Calculated properties

Task: estimate the r2SCAN+rVV10//rev-vdW-DF2 result for CH$_3$Cl adsorbed on the Ir (111) facet (remark: the same calculation in rev-vdW-DF2 missed its lab check).
Answer: E$_{ads}$ (negative if bound) -0.75 eV and formation energy taking CH$_4$(g), HCl(g) and H$_2$(g) as reference states 0.19 eV

Q: What does r2SCAN+rVV10 give for the etch step Cl2(g) → Cl (on 1 Hf and 1 O) + Cl (on 2 Hf) (Cl2 breaking its Cl-Cl bond) on clean m-HfO$_2$(001) (A = 1.06 nm² per surface cell) (remark: the surface is metastable, as it has a lower form)?
A: The ZPE correction to the adsorption energy before reaction is 0.03 eV and the difference in zero-point vibrational energy between the product and the separated reactants is 0.03 eV.

Task: estimate the HSE06-D3(BJ)//r2SCAN+rVV10 result for the reaction O-H* + MoOF4 → O-MoF4(OH)* on Cu2O(100) with 5.6 bridging OH per nm² (a model of copper's native oxide) (1.43 nm² cell) (remark: not checked against measurements; its electronic state is in doubt).
Answer: energy of the adsorbed products relative to the separated reactants, with surface annealing -1.17 eV

Q: What does harmonic transition-state theory on rev-vdW-DF2 give for the reaction Ru(CH2CHCH2)2(cod)* + O* → Ru(CH2CHCH2)(CH2CCH2)(cod)* + OH* on Ru(0001) (cod: 1,5-cyclooctadiene) (remark: this method missed its lab check on barriers; a bond is so stretched that an adsorbate may be little more than its pieces)?
A: The log10 of the backward rate constant in site⁻¹ s⁻¹ at 300 °C and unit coverages is -11.6.

Task: estimate the LAK on r2SCAN geometries result for an O atom (bonded to 2 Ga and 1 Zn; 3.53 Å from the defect) at an O vacancy (charge +2; the missing O was bonded to 1 In and 2 Ga; nearest metals In at 2.0 Å, Ga at 2.7 Å, Ga at 3.0 Å, Ga at 3.2 Å and Ga at 3.7 Å) in InGaZnO$_4$ (amorphous, low density, 4.75 g/cm³) (remark: such values missed their lab check; a learned potential made the glass; includes a lasting rearrangement of the glass).
Answer: C_Q(¹⁷O) 3.95 MHz

Q: What does scalar-relativistic r2SCAN give for an isolated pair of neutral Fe and Ta atoms (lowest electronic state found)?
A: The highest occupied molecular orbital (HOMO) energy at r = 0.7 Å is -3.70 eV, the highest occupied molecular orbital (HOMO) energy at r = 0.8 Å is -3.59 eV, the highest occupied molecular orbital (HOMO) energy at r = 0.9 Å is -3.47 eV, the highest occupied molecular orbital (HOMO) energy at r = 1 Å is -3.44 eV, the highest occupied molecular orbital (HOMO) energy at r = 1.1 Å is -3.38 eV and the highest occupied molecular orbital (HOMO) energy at r = 1.2 Å is -3.28 eV.

Task: estimate the r2SCAN ΔSCF on r2SCAN+rVV10 geometries result for an N atom (in Cl3H3MoN2; bonded to H, N and Mo) of the adsorbed product of the step O-MoCl4* + N2H4 → O-MoCl3(NHNH2)* + HCl (earlier: MoCl5 binds at O-H and loses Cl as HCl) on silanol-terminated SiO$_2$ (α-cristobalite, (101) face) with 4.9 single ≡Si–OH sites per nm² (adsorbate coverage of 0.61 per nm²) (remark: its lab check passed, but had no case like this; the product may have lower forms).
Answer: N 1s core-level binding energy (CLBE, from the surface's pre-adsorption vacuum level, aligned to one measured peak) 405.82 eV

Q: What does DFT-HSE06 give for wurtzite AlN with Mg on 33.3% of the cation sites and Ta on 16.7% of the cation sites (stress-free, one quasi-random Al24Mg16Ta8N48 cell)?
A: The clamped static relative permittivity perpendicular to the c axis is 9.10 and the static dielectric tensor component ε$_{33}$ at fixed strain is 12.84.

Task: estimate the LC-ωPBE-D3(BJ)/SMD//B3LYP-D4 result for aqueous-phase scission of the silicon–nitrogen bond in Si(OH)$_3$-NHBH$_2$ (a molecular model for SiBN) by HF (extra explicit waters: 3, etchant: 1 M, mechanism: associative) (remark: this method missed its lab check; ωB97M-V's Si-N barriers are far below those from measured etch rates).
Answer: ΔG‡(25 °C, largest rise from reactants or any earlier minimum) 73.1 kJ/mol and log₁₀(k$_{TST}$/s⁻¹) per bond (25 °C, [etchant] = 1 M) 0.0

Task: estimate the scalar-relativistic MP2 result for the isolated neutral Y–Lu diatomic system (energies in the center-of-mass system, classical scattering by the repulsive branch of the lowest state identified) (remark: not checked against measurements; less sure, as one determinant describes the pair poorly; far from CCSD(T), as second order isn't enough).
Answer: momentum transfer cross-section σ$_{mt}$ at a collision energy of 3000 eV 1.01 Å²

Q: What does ωB97M-V//ωB97X-D3(BJ) give for gaseous GeCl3(NiPr2) (name: trichloro(diisopropylamino)germane)?
A: The positive-ion energy change on relaxing from the neutral's geometry is -0.51 eV.

Task: estimate the DFT-r2SCAN result for an O atom (neighbours In at 2.06 Å (which has 5 O), In at 2.11 Å (5 O), In at 2.11 Å (6 O); 2.98 Å from the defect) at an O vacancy holding one H (charge +1; as H on metal; the missing O was bonded to 4 In; nearest metals In at 2.1 Å, In at 2.2 Å, In at 2.3 Å, In at 2.6 Å and In at 3.5 Å) in amorphous In-Ga-Zn-O (In:Ga:Zn = 10:1:1) (remark: not checked against measurements; a learned potential made the glass; without the cell's charged background, about 0.2 eV higher per unit of positive charge; with the core hole its sign may differ).
Answer: initial-state O 1s core-level binding energy shift relative to the O average in the defect-free film 0.02 eV and initial-state chemical shift of the O 1s XPS binding energy from the same atom's defect-free value 0.55 eV

Task: estimate the PBEsol + Boltzmann transport with a constant relaxation time result for BaAu2Sb2 (space group P21/m) (r2SCAN structure, axes b < a < c) (remark: the same calculation in r2SCAN missed its lab check on Hall coefficients for a constant mean free path; without dispersion, so weakly bound layers or chains may lie too far apart; so anisotropic that a polycrystal's value can lie far from the mean).
Answer: orientation-averaged normal Hall coefficient at 295 K (low field, negative for n-type conduction) 4.00 ×10⁻¹⁰ m³/C

Task: estimate the ωB97X-D3(BJ) result for the gas-phase oxidative addition Co(CO)2(NO) + SiH2Cl2 → CoH(SiHCl2)(CO)2(NO) (remark: spin-contaminated).
Answer: Hirshfeld partial charge on the Co atom of the first reactant 0.10 e

Q: What does transition-state theory on ωB97M-V//r2SCAN+rVV10 give for bis(ethylcyclopentadienyl)ruthenium adsorbed on a full inhibitor layer of butylphosphonic acid (bound by BuPO3H2 + OH* → PC4H10O3* + H2O; 5.4 per nm²), less one molecule per cell, on non-crystalline Al$_2$O$_3$ with 7.2 surface OH groups per square nanometer (slab cell with a surface area of 1.11 nm²) (remark: not checked against measurements; one patch of a glass that a learned potential made; the reference layer relaxed to a lower form; the slab has a lower form; with estimated vibrations)?
A: The E$_a$(molecular desorption, 250 °C) in the Arrhenius rate law is 0.92 eV, the log10 of the first-order rate constant for molecular desorption in s⁻¹ at 150 °C is 7.3, the log10 of the first-order rate constant for molecular desorption in s⁻¹ at 250 °C is 9.4 and the log10 of the first-order rate constant for molecular desorption in s⁻¹ at 350 °C is 10.8.

Q: What does DFT-r2SCAN give for F interstitial in 1:4:1 (In:Ga:Zn) amorphous In-Ga-Zn oxide (site occupied as fluoride at defect charge -1, F bound 1.94 Å from Ga and 2.32 Å from In, electron chemical potential at the CBM, ½F$_2$ reference state) (remark: a learned potential made the glass; not checked against measurements; one site in one model)?
A: The formation energy at charge -1 is -3.34 eV.

Q: What does r2SCAN on HSE06 geometries give for La$_{Zr}$ in baddeleyite (ZrO$_2$) (charge +2, spin 3/2, about C1 symmetry, nucleus: O with 3 Zr at 2.14 to 2.20 Å, 1 La at 2.38 Å and 1 O at 2.39 Å, 2.39 Å from the atom with the most spin) (remark: a lower, rearranged state exists; in a test radical the isotropic part was over 25% off the all-electron value)?
A: The ¹⁷O A$_{iso}$ is -3.46 MHz and the ¹⁷O dipolar hyperfine coupling T (A∥ = a$_{iso}$ + 2T) is -4.24 MHz.

Q: What does DFT-r2SCAN give for Si substituting for Mo at the asymmetric 60° grain boundary (-9 3 4)/(-5 -1 20) in C11b MoSi2 (3.32 antisite defects per nm², lowest-energy structure found) (remark: not checked against measurements; a lower structure may exist)?
A: The average segregation energy per antisite atom relative to a substitutional site in bulk MoSi$_2$ (negative if bound) is -3.81 eV.

Task: estimate the DFT-r2SCAN result for H$_{i}$ in HfZrO$_4$ (space group Pc, No. 7) (polar orthorhombic phase, Hf and Zr in alternate (001) planes, charge -1, C1 symmetry, local vibrational mode: the 2nd highest of 3).
Answer: kinetic energy distribution (KED) fraction for the H atom in the defect 0.96

Task: estimate the transition-state theory on ωB97M-V result for the gas-phase reaction BH3 → BH + H2 (remark: not checked against measurements).
Answer: log10 of the HPL rate constant k∞ in s⁻¹ at 200 °C -24.9, log10 of the HPL rate constant k∞ in s⁻¹ at 300 °C -17.9 and log10 of the HPL rate constant k∞ in s⁻¹ at 400 °C -13.0

Task: estimate the binary-encounter-Bethe (BEB) theory on Hartree-Fock orbitals with an ωB97M-V threshold result for gaseous IrCp(CO)(NMe3) (name: carbonyl(cyclopentadienyl)(trimethylamine)iridium) (remark: not checked against measurements; Hartree-Fock's electronic state may differ from DFT's).
Answer: total ionisation cross section σ$_{ion}$ for 50 eV electrons 28.8 Å², total ionisation cross section σ$_{ion}$ for 70 eV electrons 30.6 Å², total ionisation cross section σ$_{ion}$ for 100 eV electrons 30.0 Å², total ionisation cross section σ$_{ion}$ for 200 eV electrons 24.1 Å², total ionisation cross section σ$_{ion}$ for 500 eV electrons 14.3 Å² and total ionisation cross section σ$_{ion}$ for 1000 eV electrons 8.69 Å²

Task: estimate the r2SCAN+rVV10 result for a Ga atom (bonded to 3 C, and to 3 Mo of the surface) of intact adsorbed GaEt3 on pristine molybdenum (110) substrate (adsorbate coverage of 0.89 per nm²) (remark: at best metastable, as a reacted form is lower).
Answer: d$_{min}$(Ga–C) 2.01 Å, maximum Ga–C bond length 2.04 Å, shortest Ga–Mo bond length to the surface 2.69 Å, longest Ga–Mo(surf) bond length 2.74 Å and height along the surface normal, measured from the adsorbate-free slab's topmost heavy atom 2.2 Å

Task: estimate the r2SCAN+rVV10//rev-vdW-DF2 result for an adlayer of atomic C on W(110) (1.14 nm² cell) (remark: the surface itself rearranges; lies above a mixture of thinner and denser layers in rev-vdW-DF2).
Answer: ΔE$_f$ per adsorbate at 8.8 nm^-2 vs. CH$_4$(g) and H$_2$(g), mean 1.06 eV and ΔE$_f$ per adsorbate at 9.7 nm^-2 vs. CH$_4$(g) and H$_2$(g), mean 1.08 eV

Task: estimate the RPBE result for Ru substituting for Si at the (110) twin boundary in MnP-type NiSi (one solute atom per 0.68 nm²) (remark: not checked against measurements; a lower, rearranged form isn't counted; the fracture surfaces are metastable).
Answer: Rice-Wang change in cleavage work per impurity atom (negative when embrittling), impurity left in place on cleavage -0.48 eV

Q: What does r2SCAN+rVV10 give for NH$_3$ at the H-terminated 4H-SiC(0001) surface, one H atom per topmost Si (molecularly adsorbed at 1.02 per nm²)?
A: The Bader charge on the adsorbate (net, positive for electron loss) is 0.00 e and the adsorbate-induced shift of the vacuum level is -0.02 eV.

Q: What does ωB97X-D3(BJ) give for gaseous Fe(CO)4(SMe2) (name: tetracarbonyl(dimethyl sulfide)iron)?
A: The shortest center-to-ligand Fe-C distance is 1.786 Å, the center-to-ligand d$_{max}$(Fe–C) is 1.794 Å, the Fe–S separation is 2.279 Å, the smallest C–Fe–C valence angle is 91 deg, the maximum C-Fe-C angle is 121 deg and the smallest ∠(C–Fe–S) is 88 deg.

Task: estimate the r2SCAN+rVV10 result for a surface N atom (bonded to H and 3 Ta; level with the surface's top heavy atom; one of 12 alike) of θ-TaN(0001), with a full layer of NH in the places of the next N (remark: an idealized termination).
Answer: internuclear distance of the nitrogen-hydrogen bond 1.01 Å and internuclear distance of the nitrogen-tantalum bond 2.09 Å

Task: estimate the ωB97M-V//ωB97X-D3(BJ) result for the gas-phase dissociation AlH2(SMe)⁺ → AlH(SMe)⁺ + H (remark: not checked against measurements).
Answer: dissociation energy D_0 1.41 eV

Q: What does ωB97M-V//ωB97X-D3(BJ) give for the gas-phase reaction WF6 + cyclo[OSiH2OSiH2OSiH2OSiH2] → W(OSiH2OSiH2OSiH2OSiH2F)F5 (second reactant: a molecular model of a siloxane ring of four Si; surface modeled: silica)?
A: The κ$_{Eckart}$ (highest TS, 100 °C) is 1, the κ$_{Eckart}$ (highest TS, 200 °C) is 1, the κ$_{Eckart}$ (highest TS, 300 °C) is 1 and the κ$_{Eckart}$ (highest TS, 400 °C) is 1.

Task: estimate the B2GP-PLYP-D3(BJ)//ωB97X-D3(BJ) result for gaseous Mg(SiH3)Cl (name: chloro(silyl)magnesium) (remark: not checked against measurements).
Answer: vertical ionisation energy (VIE) 9.59 eV, adiabatic ionisation energy 8.85 eV, vertical EA 0.12 eV, adiabatic electron affinity 0.80 eV and vertical detachment energy (VDE) of the anion 1.45 eV

Task: estimate the scalar-relativistic LDA result for an isolated pair of neutral K and Hg atoms (lowest electronic state found, head-on collision, by centre-of-mass energy) (remark: not checked against measurements).
Answer: classical turning point at 1000 eV 0.631 Å and classical turning point at 3000 eV 0.4436 Å

Q: What does B2GP-PLYP-D3(BJ)//ωB97X-D3(BJ) give for the gas-phase ion-pair formation e⁻ + c-C5F10 → C5F9⁺ (SMILES F[C]1C(F)(F)C(F)(F)C(F)(F)C1(F)F) + F⁻ + e⁻ (parent molecule: decafluorocyclopentane) (remark: not checked against measurements)?
A: The thermochemical threshold at 0 K is 11.45 eV.